Calculated properties

zinc blende AlN with Fe on 4.17% of the cation sites (stress-free, one quasi-random Al46Fe2N48 cell) was studied in DFT (r2SCAN) (remark: not checked against measurements), where its energy relative to the wurtzite phase equals 45.0 meV per formula unit. An O atom (bonded to 2 In and 2 Zn; 2.68 Å from the defect) at interstitial H (charge -1; as a hydroxyl; nearest metals In at 2.5 Å, In at 2.5 Å, Zn at 2.5 Å, In at 2.6 Å and In at 2.7 Å) in a-InGaZnO (In:Ga:Zn = 5:1:3) was studied in HSE06 on r2SCAN geometries (remark: such values missed their lab check; a learned potential made the glass; it may ionize in a larger cell; metals trap two of the electrons, and in HSE06 such forms are almost never as stable as charge +1; includes a lasting rearrangement of the glass), where its ¹⁷O quadrupole coupling constant (C_Q) equals -2.03 MHz. The etch step (*Si)2(*SiF)SiF + F(g) → (*Si)(*SiF)SiF2 + *Si• (F• breaking the Si-Si back bond) on Si(100)-(2×1) surface with every surface dimer terminated by one F per atom (1.18 nm² surface cell) was studied in RPBE//r2SCAN+rVV10 (remark: not checked against measurements; the path was followed in a higher electronic state), where its reaction energy from the separated reactants to the product equals -3.32 eV. Within DFT (r2SCAN), HfO2 in the monoclinic P21/c phase with cation-site fractions of 3.12% Al and 3.12% Sc and a compensating O-site vacancy fraction of 1.56% (σ = 0, single SQS configuration, Hf30AlScO63) is found to have an orientationally averaged static dielectric constant, clamped cell of 17.6, a smallest eigenvalue of the static εr tensor at zero strain change of 15.1, an intermediate principal component of the static permittivity tensor (clamped) of 18.5 and a largest principal static dielectric constant at fixed strain of 19.3. Within r2SCAN on HSE06 geometries, gallium-site strontium in monoclinic Ga2O3 (charge +2, spin 3/2, on the Ga site with 6 O at a mean 2.00 Å, about Cs symmetry, nucleus: Ga with 4 O at 1.83 to 1.92 Å, 4.67 Å from the atom with the most spin, mean of 2 alike) (remark: a lower, rearranged state exists; a state with opposed spins is lower; the ground state is unsure; the sign means little, as η is near 1) is found to have an e²qQ/h for ⁶⁹Ga of 24.4 MHz. Within DFT (PBEsol), the band of the torsion of CH3 bonded to C (the higher in wavenumber of 2 such; one mode per cell) at the reacting site after the step SiH3(NiPr2) → SiH3* + NiPr2* on bare (0001)-oriented Ru (cell area 1.0 nm²) (remark: not checked against measurements; the product may have lower forms) is found to have an IR band intensity per simulation cell (electric field along the surface normal) of 0.3 km/mol. Within harmonic transition-state theory on optB88-vdW//rev-vdW-DF2, the reaction Al(CH3)2(Cp)* → Al(CH3)(Cp)* + CH3* on Al-terminated Ni2Al3(10-11) (remark: the same calculation in rev-vdW-DF2 missed its lab check on barriers; an adsorbate's ring lies on the surface, and has nearly left its metal) is found to have a log10(kf/s⁻¹) at 200 °C of 8.4, a log10(kf/s⁻¹) at 300 °C of 9.6 and a log10(kf/s⁻¹) at 400 °C of 10.4. An In atom (bonded to 5 O; 3.70 Å from the defect) at an O vacancy (charge +2; the missing O was bonded to 1 In and 2 Ga; nearest metals Ga at 1.7 Å, Ga at 2.2 Å, In at 2.3 Å, Zn at 3.1 Å and In at 3.3 Å) in a-InGaZnO (In:Ga:Zn = 2:1:1) was studied in HSE06 on r2SCAN geometries (remark: such values missed their lab check, which had only other elements; a learned potential made the glass; includes a lasting rearrangement of the glass), where its QCC C_Q for In-115 equals 131 MHz. Within hybrid DFT (HSE06), a Ga vacancy near the interface of a SiO2 layer on a GaN(1-100) substrate (3.4 Å into the GaN from interface 2, site bonded to 4 N) (remark: one site in one model; the defect moves or rebonds away from this site; this method missed its lab check) is found to have an Et − Ev (+2/0), a-SiO2 of 2.20 eV and an EC − Et (+2/0, a-SiO2) of 5.28 eV. a Si vacancy near the interface of SiO2 on the polar faces of 4H-SiC (model 3) (5.8 Å into the 4H-SiC from interface 1, the Si face, (0001), of 4H-SiC against SiO2, at a site bonded to 4 C) was studied in TASK (remark: one site in one model; the defect moves or rebonds away from this site; the same calculation in HSE06 missed its lab check), where its (0/-1) charge transition level above the VBM of 4H-SiC equals 1.10 eV. The rearranged defect that began as C on Ca's site in Al2Ca (Fd-3m) was studied in DFT (r2SCAN) (remark: a host atom left its site as it relaxed), where its ΔV_rel, 192-site supercell equals -11.3 Å³, its minimum interatomic distance between the defect atom and Al equals 2.00 Å, its displacement of the C defect atom from its original site equals 1.65 Å and its Bader charge on the C point-defect atom equals -3.04 e. Within a mean-field microkinetic model on RPBE//rev-vdW-DF2 (worse than guessing on published processes), thermal ALD of RhSi on Si-terminated MnP-type RhSi(011) (axes b < a < c) from [RhCl(CO)2]2, then SiH3N(CH3)2 (doses: 10 Pa for 2 s then 100 Pa for 10 s, with 5 s purges) (remark: this model missed its lab check; growth from the precursor alone may be false; the model has no sink for the precursor's carbon, so any that stays limits growth; some by-products' volatility is assumed; saturation is unsure, as dense layers rebuild the surface; self-limited growth; the deposit may be partly another silicide or the metal) is found to have a net growth per cycle (GPC) of Rh at 200 °C of 8.5 atoms/nm² and a net growth per cycle (GPC) of Si at 200 °C of 11 atoms/nm². atomic silicon adsorbed on the aluminum-terminated (110) surface of Al3Ti (Si at its most stable site, 1.4 atoms/nm²) was studied in rev-vdW-DF2 (remark: metastable, as a structure with a displaced host atom lies lower), where its largest shift in a host atom's position equals 0.41 Å and its deformation energy E_def of the host lattice equals 0.40 eV. Within RPBE//rev-vdW-DF2, the reaction Ti(N(CH3)2)3(Cp)* → Ti(N(CH3)2)2(Cp)* + N(CH3)2* on Si-terminated C54-TiSi2(111) precovered with 3.3 N(CH3)2 per nm² (surface cell area 1.82 nm²) (remark: the reactant is unbound in this method, so this means little) is found to have an intrinsic activation energy of the surface step, from the adsorbed reactant of 2.50 eV. Within r2SCAN+rVV10, (Li, Ti)-codoped w-GaN with Li on 8.33% and Ti on 16.7% of cation sites (σ = 0, single SQS configuration, Ga36Ti8Li4N48) (remark: this method missed its lab check) is found to have an ε∞ (E ⊥ c) of 5.90 and an extraordinary component of the high-frequency dielectric tensor, E ∥ c of 6.09. A surface Al atom (bonded to 3 N; 2.0 Å below the adsorbate-free surface's top heavy atom) beside reacted ZnEt2 (split into C2H5Zn (on F) and C2H5 (on Al)) on AlN(0001), with three F for every four top Al atoms (coverage 1.00 per nm²) was studied in r2SCAN on r2SCAN+rVV10 geometries (remark: the slab has an unscreened polarization field; other products may be lower; less sure, as electrons probably drifted into a level that the hole pulls down), where its q_Bader(Al) with the core hole (hole charge included) equals 2.49 e. A C atom (in C2H6In; bonded to 3 H and In; one of 2 alike) of the adsorbed product of the step InMe3 → InMe2* + Me* on adsorbate-free Co (0001) facet (areal coverage of 1.19 per square nanometer) was studied in r2SCAN ΔSCF on r2SCAN+rVV10 geometries (remark: its lab check passed, but had no case like this; the product may have lower forms), where its EB(C 1s) (EF = 0, calibrated to one experimental line) equals 282.96 eV. A suspended (001)-oriented film, 1.09 nm in thickness, of HfSi2 (Cmcm, no. 63) (conduction along [100] at 300 K, 6 atomic planes thick) was studied in PBEsol + non-self-consistent spin-orbit coupling on rescaled r2SCAN geometries (remark: not checked against measurements), where its G_ball/W equals 4.82 G₀/nm, its conductance per unit cross-section in the ballistic limit equals 0.344 ×10¹⁵ S/m², its conductance per unit cross section relative to bulk in the ballistic limit equals 0.932 and its σ/σ_bulk in the constant relaxation time approximation with τ = τ_bulk equals 0.820. Within rev-vdW-DF2, the elementary step HCOOH* → COOH* + H* on Rh(111) precovered with 1.3 cyclopentadienyl groups per nm² (surface cell area 1.57 nm²) (remark: this method missed its lab check on clean surfaces' barriers; any barrier to entering the layer is left out) is found to have a transition-state energy referenced to the vapour-phase reactant of -0.36 eV. an N vacancy decorated with 2 H atoms in the interfacial region of Si3N4 on the polar faces of GaN (interface 2 (Si3N4 on N-polar GaN(000-1)), 6.0 Å into the GaN) was studied in TASK (remark: one site in one model; the same calculation in HSE06 missed its lab check), where its energy of the +1/-1 transition level relative to the valence-band edge of GaN equals 2.81 eV. the aqueous reaction SiF3(CH2SiH3) + H2O2 → SiF3(OCH2SiH3) + H2O (undissociated molecules at 1 mol/L in pure water, no explicit solvent) was studied in PBE0-D3(BJ)/SMD//B3LYP-D4 (remark: checked against only a few measurements), where its ΔrG(25 °C) equals -282.9 kJ mol⁻¹. Within ωB97M-V/SMD//B3LYP-D4, H3PO4 attack on a SiF3-OSi(OH)3 cluster representing SiO2 with Si–O bond rupture in aqueous medium (explicit solvation by 4 further H2O, 1 mol dm⁻³ etchant, by an associative mechanism) (remark: this method missed its lab check) is found to have an Int3 adduct free energy vs. free reactants (25 °C) of 15.0 kJ mol⁻¹, a G_rel of the 4th intermediate (adduct, 25 °C, separated reactants as reference) of 36.0 kJ mol⁻¹ and a ΔG of the product complex vs. separated reactants (25 °C) of 17.7 kJ mol⁻¹. A pair made of zirconium-site gallium and oxygen-site fluorine in monoclinic ZrO2 (P2_1/c, no. 14) (charge -1, spin 1/2, on the O site with 3 Zr at a mean 2.09 Å, about C1 symmetry, nucleus: F with 2 Zr at 2.09 to 2.21 Å, part of the defect, 2.43 Å from the atom with the most spin) was studied in r2SCAN on HSE06 geometries (remark: this charge is never the stable one), where its Voronoi spin population of the atom equals 0.043 electrons. the loss of H⁺ from [Sn(C6H5O7)(H2O)]⁻ to give [Sn(C6H4O7)(H2O)]²⁻ in aqueous solution (ligand, in any protonation state: citrate) was studied in PBE0-D3(BJ)/SMD//B3LYP-D4 with 12 explicit outer waters (remark: the same calculation in ωB97M-V/SMD missed its lab check; the method's mean absolute error on like measurements is 2.2 log units), where its acid dissociation constant (pKa) at 25 °C equals 2.5.